Computed values

ordered Mg0.25Zn0.75Se (P-43m), In_Zn, ordered alloy by DD-RSH-CAM (remark: a lower state may be missing; this method missed its lab check) → (+/-) level relative to the valence band maximum 3.21 eV, (+/-) level's depth below the conduction band minimum 0.17 eV
Ni_i in amorphous ZrO2, mean over the most stable site of each cell by HSE06 on r²SCAN geometries (remark: not checked against measurements; a learned potential made the glass) → (3+/2+) level relative to the valence band maximum 0.76 eV, (2+/+) level relative to the valence band maximum 3.44 eV, (+/0) level relative to the valence band maximum 4.33 eV